Calculated properties

Cd<sub>4</sub>HgTe<sub>6</sub>Zn (space group P3m1, No. 156) by TASK → mean electron mass 0.11 electron masses
IrPd (space group P-6m2, No. 187) by HSE06 hybrid DFT → density of states within about 0.2 eV of the Fermi level 1.264 states/eV per atom, mean Fermi velocity 3.613 10⁵ m/s, shear modulus (Hill average) 53.28 GPa, Young's modulus (Hill average) 150.5 GPa, elastic constant C11 410.0 GPa, elastic constant C12 238.0 GPa
Al<sub>3</sub>Ca<sub>2</sub>GaTe<sub>8</sub> (space group Pm, No. 6) by DFT (PBEsol) (remark: doubtful) → static permittivity 14.8
HNaSn (space group Ama2, No. 40) by DFT (PBEsol) → density of states within about 0.2 eV of the Fermi level 0.053 states/eV per atom, shear modulus (Hill average) 10.16 GPa, Young's modulus (Hill average) 26.18 GPa, Poisson's ratio (Hill average) 0.289, longitudinal speed of sound in a polycrystal 3.019 km/s, transverse speed of sound in a polycrystal 1.645 km/s